Task: estimate the r2SCAN result for an O vacancy holding one H in amorphous Sn-Zn oxide (Sn:Zn = 1:1) (remark: a learned potential made the glass; not checked against measurements; the RPA puts such levels lower in energy; some of its traps are shallow in r2SCAN, and may ionise in a larger cell).
Answer: std. dev. of the charge-state transition level ε(+1/-1) over sites 0.35 eV and standard deviation among sites of the charge-state transition level (+1/-1), after any energetically downhill hop in either charge state 0.25 eV

Q: What does HISS give for H interstitial in amorphous In-Sn-Zn-O (In:Sn:Zn = 4:1:1) (remark: a learned potential made the glass; not checked against measurements; some of its traps are shallow in r2SCAN, and may ionise in a larger cell)?
A: The std. dev. of the charge-state transition level ε(+1/-1) over sites is 0.25 eV and the standard deviation among sites of the charge-state transition level (+1/-1), after any energetically downhill hop in either charge state is 0.25 eV.

Task: estimate the HSE06 (relaxed in HSE06) result for an O vacancy in amorphous In2O3 (in cells of 150 atoms) (remark: a learned potential made the glass; not checked against measurements; the RPA puts such levels lower in energy; only 11 of 24 sites gave a value; leaves out sites that trap nothing; some of its traps are shallow in r2SCAN, and may ionise in a larger cell).
Answer: std. dev. over sites of the (+2/0) charge-state transition level, both charges at a fixed site 0.31 eV